Computed values

2H-WSe2 (P63/mmc) substitutionally doped with vanadium to 3.2×10²⁰ cm⁻³ (2% of the tungsten sites), bulk layered crystal, periodic array of neutral dopants, at the undoped r2SCAN+rVV10 lattice, site symmetry -6m2 / r2SCAN+rVV10 (remark: not checked against measurements) / average V nearest-neighbor distance 2.483 angstrom / deviation of the vanadium position from the ideal site 0.00 angstrom / mean undoped-host bond length at the substitution site 2.533 angstrom